Calculated properties

1. InScYN₃ in P3m1, (11-20) facet, 10.1 Å film: DFT-HSE06 calculated minimum direct energy gap 1.877 eV
2. scheelite-type NaO₄I: PBE0@PBE calculated minimum direct energy gap 4.910 eV
3. wurtzite AlP in P6₃mc, (10-10) facet, 16.7 Å film: DFT-HSE06 calculated minimum direct energy gap 2.684 eV [expt.: bulk AlP (zincblende, F-43m): smallest direct gap 3.62 eV (300 K, excitonic gap, photoluminescence)]
4. AlNbO4 in P21, (100) surface, 14.6 Å film: DFT-HSE06 calculated minimum direct energy gap 4.026 eV
5. Ga2SeS in P-3m1: HSEsol calculated minimum direct energy gap 1.985 eV
6. BaPSe3 in P21/c, (010) surface, 8.1 Å film: HSE06@PBE (remark: doubtful: the step to a band edge, which was taken from another method's bands, may not hold here) calculated minimum direct energy gap 0.365 eV
7. InI, (001) film, about 12 Å thick, with K for the outermost In: HSEsol calculated minimum direct energy gap 2.613 eV
8. Al₂GaSb₃ in P3m1, (11-20) facet, 8.8 Å film: DFT-r2SCAN calculated minimum direct energy gap 1.393 eV
9. Zn₂CdS₂Se in I-4m2, (100) facet, 9.9 Å film: HSE06@PBE calculated minimum direct energy gap 2.707 eV
10. Al₃SbAs₂ in P3m1, (11-20) facet, 4.2 Å film: HSE06@PBE calculated minimum direct energy gap 2.548 eV
11. ferroelectric TaLiO₃ in R3c, (11-20) facet, 7.7 Å film: DFT-PBEsol calculated minimum direct energy gap 3.064 eV [expt.: bulk TaLiO3 (R3c): smallest direct gap 4.9 eV (298 K)]
12. InAlSb2 in R3m, (11-20) surface, 6.8 Å film: PBE0@PBE calculated minimum direct energy gap 1.515 eV